At the evGW0@r2SCAN level, BaO [P42/mnm] shows a computed band gap Eg of 2.78 eV. When BaO (NaCl structure, Fm-3m) is measured, the band gap is 3.98 eV (2 K, direct, at X). At the WC level, a neutral vacant arsenic site (VAs) in triclinic Sn₆As₂Se₃S [P1̄, #2] (36-atom simulation cell) shows an electronic density of states near the Fermi level (within about 0.4 eV) of 0.321 states/eV per atom. At the DFT (PBEsol) level, cubic TiTaMoCo [F4̄3m, #216] shows a lowest optical-branch frequency at the BZ center (negative for an imaginary mode) of 183.3 cm⁻¹. At the mBEEF level, neutral zinc on the mercury site (ZnHg) (site 2 of 2) in monoclinic Cd₅Hg₂ZnS₈ [Cm, #8] (48-atom supercell, referenced to the pure elements) (remark: doubtful: it includes the strain energy of another functional's geometry) shows a defect formation enthalpy ΔHf of -1.43 eV. According to DFT (PBEsol), rhombohedral MgPt₂Zn₂Ga₂ [R3̄m, #166] has an E_f of -0.53 eV atom⁻¹. At the mBEEF level, a (111) thin film of Fr₂PtI₆ (roughly 13 angstroms thick, using the ordered phase's crystallographic axes, outermost francium atoms replaced by cesium) shows an IP of 5.95 eV. At the hybrid DFT (HSE06) level, hafnium replacing vanadium (Hf(V)) in orthorhombic Ta₂VRu₅ [Pbam, #55] (1 out of 4) shows an energy of substitution of 0.04 eV. At the optB88-vdW level, cadmium replacing indium (CdIn) (2-fold site) in monoclinic In₂SnBi₂ [C2/m, #12] (1 out of 12) (remark: doubtful: it includes the strain energy of another functional's geometry) shows an energy of substitution of 0.09 eV. According to rVV10, iodine replacing selenium (ISe) in skippenite (Bi₂Se₂Te) (1 out of 14) (remark: doubtful) has an energy of substitution of -0.16 eV. According to PET-MAD-S 1.6 (machine-learned potential), cadmium replacing bismuth (CdBi) in hexagonal LaNiBi [P6₃/mmc, #194] (1 out of 12) has an energy of substitution of 1.64 eV. At the hybrid DFT (HSE06) level, a neutral Au interstitial in BaAuAgGe2 [I-4m2] (25-atom cell, from the pure elements) (remark: doubtful: it includes the strain energy of another functional's geometry) shows a defect formation enthalpy ΔHf of 1.70 eV. According to EAM (force field), rhombohedral CoPt₂Cu₂ [R3m, #160] has an elastic constant C44 of 44.70 GPa, a Poisson's ratio (Hill) of 0.371, a longitudinal sound speed in the polycrystalline material of 3.999 km s⁻¹, a transverse sound velocity vt of the polycrystalline aggregate of 1.809 km s⁻¹ and a Debye temperature (elastic) of 261.1 K. At the DFT (PBEsol) level, the (110) surface of PuIn [P4/mmm] (11.0 Å film) shows an E_vac − EF of 3.71 eV. According to DFT (PBEsol), orthorhombic In₃Al₂PAs₄ [Imm2, #44] has an average volume per atom of 25.3 Å³/atom. At the OFR2 level, hexagonal Ti₂PtPdGa₂ [P6̄m2, #187] shows an electronic density of states near the Fermi level (within about 0.4 eV) of 0.668 states/eV per atom. According to DFT (r2SCAN), a rhombohedral RhPtCu₂(112̄0) slab [R3m, #160] (6.6 Å slab) (remark: doubtful) has an electronic density of states near the Fermi level (within about 0.2 eV) of 1.156 states/eV per atom. At the HISS level, perovskite LuGaO₃ [Pnma, #62] shows a computed direct gap Eg,dir of 6.786 eV. At the DFT (r2SCAN) level, hexagonal FrSnAs [P6₃mc, #186] shows a hole eff. mass (directional harmonic avg.) of 0.239 m_e. According to PET-OMat-S (machine-learned potential), a rhombohedral Sc₄PdCu₂Ga(101̄0) slab [R3̄m, #166] (6.6 Å slab) has an E_surf of 1.34 J m-2. At the rVV10 level, Mg4Se2IBr3 [Cm] shows an average volume per atom of 25.9 Å³/atom. According to hybrid DFT (HSE06), rhombohedral Sr₂AsAt [R3̄m, #166] has a computed band gap Eg of 2.09 eV. At the DFT (r2SCAN) level, Ca3S5O [Imm2] (remark: doubtful) shows a me* of 0.39 m_e. At the optB88-vdW level, the (0001) surface of Fe2Ni7 [P-31m] (12.0 Å film) shows a computed band gap Eg of 0.00 eV. At the DFT (PBEsol) level, trigonal W₃Mo₃Cr₂N₈ [P3m1, #156] shows an electronic density of states near the Fermi level (within about 0.4 eV) of 0.507 states/eV per atom, an arithmetic mean of the Voigt and Reuss shear moduli of 235.1 GPa, a Young's modulus (Voigt–Reuss–Hill average) of 585.4 GPa, an elastic constant C11 of 670.8 GPa, an elastic constant C12 of 220.2 GPa and an elastic constant C13 of 217.0 GPa.